HSE06-D3(BJ)//r2SCAN+rVV10 run on hydroxylated (0001) slab of hexagonal La2O3 bearing 10.0 OH per square nanometer of surface, reaction O-La(iPrCp)2* + H2O → O-La(iPrCp)(OH)* + iPrCpH (co-reactant's ligand exchange; following O-H* + La(iPrCp)3 → O-La(iPrCp)2* + iPrCpH; the grafted La is bonded to one O and two OH of the surface), slab model with a 1.20 nm² lateral cell (remark: r2SCAN+rVV10 missed its lab check on barriers; the barrier may be largely the molecule's release from another site) finished: activation energy from the adsorbed state = 0.86 eV, saddle-point energy relative to the separated reactants = 0.16 eV, energy barrier of the reverse surface reaction, from adsorbed products = 0.13 eV
r2SCAN run on single Ge impurity in phosphosilicate glass at 1 P : 8 Si, in the 0 charge state, mean over the most stable site of each cell (remark: the glass is a bond-switching model) finished: atoms-in-molecules (AIM) charge on Ge = 1.41 e, total spin magnetic moment = 0.0 μB
r2SCAN run on pristine (-111) facet of m-ZrO2, one impact of a neutral 25 eV Ar atom, θ = 0°, aim point 0.1 Å from the topmost Zr atom, impact parameters 1.71 Å to O at the top and 0.10 Å to Zr at 0.9 Å below the top, T = 0 K, at peak force on the projectile (remark: not checked against measurements; one trajectory, not a mean) finished: PE vs. resting slab + distant projectile = 18.16 eV
LDA run on polar orthorhombic HfO2 (space group 29) with cation-site In at 6.25% and compensating O vacancies on 1.56% of the O sublattice, (111) epitaxial film, biaxial strain of -2%, alloy modelled by one Hf30In2O63 SQS, spatially uniform switching where the spacer layers turn polar and the polar layers turn into spacers (remark: the same calculation in r2SCAN+rVV10 missed its lab check; real films switch at far lower fields) finished: ideal coercive field from the steepest point of the switching energy profile, forward = 11.6 MV/cm, Ec (intrinsic, max. path slope, backward) = 9.4 MV/cm
r2SCAN+rVV10 run on a (110) superlattice of perovskite BaTiO3 and BaZrO3, 2 and 2 cation planes in turn, stress-free, space group Pma2 (remark: not checked against measurements) finished: fraction of O character at the top of the valence band = 0.99, fraction of Ti character at the bottom of the conduction band = 0.81, fraction of Zr character at the bottom of the conduction band = 0.13
LAK on r2SCAN geometries run on amorphous Ga-Zn oxide (Ga:Zn = 1:2), O atom (of a hydroxyl; neighbours Ga at 1.94 Å (which has 3 O), Zn at 2.10 Å (4 O), Zn at 2.12 Å (4 O); H at 0.981 Å; 0.98 Å from the defect) at interstitial H (charge -1; as a hydroxyl; nearest metals Zn at 2.4 Å, Zn at 2.5 Å, Ga at 2.6 Å, Zn at 2.7 Å and Ga at 3.2 Å) (remark: such values missed their lab check; a learned potential made the glass; the structure isn't a minimum in HSE06; metals trap two of the electrons, and in HSE06 such forms are almost never as stable as charge +1; includes a lasting rearrangement of the glass) finished: ¹⁷O quadrupolar coupling constant C_Q = -5.99 MHz, ηQ = 0.47
r2SCAN on HSE06 geometries run on HfZrO4 (space group Pc, #7), pair made of Al incorporated on the Hf sublattice and Si incorporated on the Hf sublattice, polar orthorhombic phase, Hf and Zr in alternate (001) planes, charge 0, spin 1/2, about C1 symmetry, nucleus: O with 1 Hf at 2.05 Å, 1 Al at 2.08 Å, 1 Zr at 2.17 Å and 1 O at 2.19 Å, 2.19 Å from the atom with the most spin (remark: a lower, rearranged state exists; in a test radical the isotropic part was over 25% off the all-electron value) finished: a_iso(¹⁷O) = -86.6 MHz, ¹⁷O anisotropic HFCC A_aniso (A∥ = A_iso + 2A_aniso) = -47.5 MHz
HSE06 run on β-Ga2O3 (space group C2/m, #12), pair made of Be incorporated on the Ga sublattice and Hf incorporated on the Ga sublattice, charge +1, spin 1/2, on the Ga site with 4 O at a mean 1.84 Å and the Ga site with 6 O at a mean 2.00 Å, about C1 symmetry, nucleus: Be with 4 O at 1.60 to 1.87 Å, part of the defect, 1.87 Å from the atom with the most spin finished: ⁹Be Fermi contact parameter = 2.75 MHz, axial component b of the beryllium-9 hyperfine tensor (A∥ = A_iso + 2b) = -1.19 MHz, CQ(⁹Be) = 1.00 MHz, quadrupolar asymmetry parameter ηQ = 0.41, spin density integrated over the atom's Voronoi cell = -0.006 electrons, integrated s spin density inside the atomic PAW sphere = -0.002 electrons
harmonic transition-state theory on RPBE//rev-vdW-DF2 run on reaction Cu(Me-amd)* → Cu* + Me-amd* on Al-terminated θ-CuAl2(001) precovered with 2.7 CH3CH(CH2)CH3 per nm², 1.46 nm² cell, Me-amd: N,N'-dimethylacetamidinate (remark: the surface itself rearranges; the saddle has no imaginary mode on a rigid slab; the search may have missed a lower arrangement of the layer; may be too fast, as any rise to the separated fragments isn't counted) finished: log₁₀ of the forward rate constant kf (s⁻¹) at 200 °C = 8.5, log₁₀ of the forward rate constant kf (s⁻¹) at 300 °C = 9.1, log₁₀ of the forward rate constant kf (s⁻¹) at 400 °C = 9.6
optB88-vdW//rev-vdW-DF2 run on the reaction H2O* → OH* + H* on Rh(211) precovered with 1.7 (Cp) per nm², 1.78 nm² cell (remark: the same calculation in rev-vdW-DF2 missed its lab check on clean surfaces' barriers; the search may have missed a lower arrangement of the layer; the clean surface's cell may differ in width) finished: ΔEa,app (covered − clean), with gas-phase reference states = 0.04 eV
RPBE//rev-vdW-DF2 run on surface reaction AlI2(ads) + NiCl2(ads) → AlClI2(ads) + NiCl(ads) on Al-terminated Ni2Al3(10-11) (remark: this method puts whole depositions too far uphill) finished: reaction energy with each species adsorbed separately = -0.23 eV
ωB97M-V/SMD//B3LYP-D4 run on aqueous Zr(OH)3-OZr(OH)3 + F⁻ reaction (Zr–O cleavage, ZrO2 cluster model), microsolvated by 2 extra waters, 1 mol/L etchant, metal binds the entering ligand first (remark: this method missed its lab check; includes the metal's uptake of water; the metal may hold too few waters; forms with a further bridge, which can be much lower, were left out) finished: ΔG of the reactant complex vs. separated reactants (25 °C) = -39.8 kJ/mol, Gibbs free energy of the first transition state (Zr-F bond formation) relative to the separated reactants at 25 °C = -23.7 kJ/mol, Gibbs free energy of the first intermediate (bond intact, new non-water ligand on the metal) relative to the separated reactants at 25 °C = -87.0 kJ/mol, ΔG of TS2 vs. separated reactants (H transfer, 25 °C) = -38.9 kJ/mol, relative free energy of the bond-intact second intermediate bearing a new non-aqua ligand on the metal (25 °C, sum of isolated reactants set to zero) = -89.1 kJ/mol, Gibbs free energy change from the isolated reactants to transition state 3 (zirconium–oxygen bond scission) at 25 °C = -35.5 kJ/mol
r2SCAN run on V_O near the Al2O3/Si(001) interface, 0.5 Å on the Al2O3 side of interface 2, the lower Si(001)/Al2O3 interface, site bonded to 1 Al, 1 Si (remark: one site in one model; one charge is only metastable; includes a wider rearrangement of the stack; the same calculation in HSE06 missed its lab check) finished: +1/0 CTL with respect to the VBM of Si = -1.24 eV
PBEsol ΔSCF on r2SCAN+rVV10 geometries run on adsorbate-free Ir(111), C atom (bonded to 3 H and C; one of 2 alike) of intact adsorbed iPrOH, adsorption density 0.98 nm⁻² (remark: not checked against measurements) finished: core-level C 1s binding-energy shift (relative to C bonded to 3 H and C in gaseous iPrOH, a mean over 2 such atoms, after adding the adsorbate-free surface's work function) = -0.76 eV
LDA on r2SCAN+rVV10 geometries run on short-circuited Pt(001)/BaTiO3(001)/Pt(001) capacitor with a tetragonal P4mm film, BaO-terminated, 17 cation planes thick, fcc Pt electrodes lattice-matched to the film, sharp monodomain model, top interface's terminal cations fully replaced by Pb, P pointing up, toward the top interface (remark: the same calculation in HSE06 missed its lab check) finished: electron barrier height for polarization directed away from the interface = 0.47 eV, Schottky barrier for electrons ΦBn (P toward the contact) = 0.36 eV, p-type Schottky barrier with polarisation pointing away from the interface = 1.31 eV, Φp (P pointing toward the interface) = 1.41 eV
PBEsol run on Mn diffusion along the coincidence interface of Cu(001) with TiN(001), 13:9 coincidence cell, rotation angle 33.7°, TiN strained by 1.5% and 1.5% (remark: the same calculation in r2SCAN missed its lab check; an idealized interface; may depend on the cell's width) finished: activation energy for migration of the Mn–vacancy pair on Cu sites along [110] = 1.47 eV, activation energy for migration of the Mn–vacancy pair on Cu sites along [-110] = 1.47 eV, Mn interstitial(cy) migration barrier along [110] = 1.36 eV, Mn interstitial(cy) migration barrier along [-110] = 1.36 eV